Simulation summary

Within SCAN, a (010)-oriented surface of InGa$_2$As$_3$ (indium gallium arsenide) (Imm2, #44) (12.5 Å thick film) is found to have a computed VBM–CBM gap of 1.0 eV.